First-principles data

Scandium replacing hafnium in YHfGe (P4/nmm) (1 out of 8) was studied in AM05, where its density of states within about 0.4 eV of the Fermi level equals 0.835 states/eV per atom.